formula & case & theory & result \\
\hline
wurtzite AlN with Sc on 8.33% of the cation sites & stress-free, one quasi-random Al44Sc4N48 cell & r²SCAN+rVV10 & mean Z* of Al normal to the c axis 2.55 e; mean Born dynamical charge of Al along [0001] or [001] (c axis) 2.71 e; mean Z* of Sc normal to the c axis 2.94 e; mean Born dynamical charge of Sc along [0001] or [001] (c axis) 3.16 e; mean Z* of N normal to the c axis -2.59 e; mean Born dynamical charge of N along [0001] or [001] (c axis) -2.74 e \\
wurtzite Al0.83Sc0.17N with Lu on 16.7% of the cation sites & stress-free, one quasi-random Al32Sc8Lu8N48 cell & r²SCAN+rVV10 & mean Z* of Al normal to the c axis 2.63 e; mean Born dynamical charge of Al along [0001] or [001] (c axis) 2.73 e; mean Z* of Lu normal to the c axis 2.83 e; mean Born dynamical charge of Lu along [0001] or [001] (c axis) 3.12 e; mean Z* of Sc normal to the c axis 3.06 e; mean Born dynamical charge of Sc along [0001] or [001] (c axis) 3.30 e \\
ZrO$_2$ with the monoclinic P21/c structure and dual cation substitution by Al (12.5%) and Ta (12.5%) & stress-free, Zr$_{24}$Al$_4$Ta$_4$O$_{64}$ SQS supercell, one configuration & r²SCAN+rVV10 & average Born effective charge of Al 3.45 e; average Born effective charge of Zr 5.27 e; average Born effective charge of Ta 6.21 e; average Born effective charge of O -2.58 e \\
Y-substituted wurtzite Al$_{0.75}$Sc$_{0.25}$N (16.7% cation-site substitution) & (0001) film, in-plane biaxial strain +1%, a single quasi-random Al$_{28}$Sc$_{12}$Y$_8$N$_{48}$ configuration & r²SCAN+rVV10 & mean Z* of Al normal to the c axis 2.65 e; mean Born dynamical charge of Al along [0001] or [001] (c axis) 2.75 e; mean Z* of Y normal to the c axis 3.21 e; mean Born dynamical charge of Y along [0001] or [001] (c axis) 3.42 e; mean Z* of Sc normal to the c axis 3.00 e; mean Born dynamical charge of Sc along [0001] or [001] (c axis) 3.34 e \\